Task: estimate the optB88-vdW result for the (010) TaNb surface in Cmmm (film thickness 4.6 Å).
Answer: DOS within ~0.2 eV of E<sub>F</sub> 1.330 states/eV per atom

Q: What does LDA give for InGaSb2 in Cm?
A: The DOS within ~0.2 eV of E<sub>F</sub> is 0.394 states/eV per atom and the average Fermi velocity is 9.020 10⁵ m/s.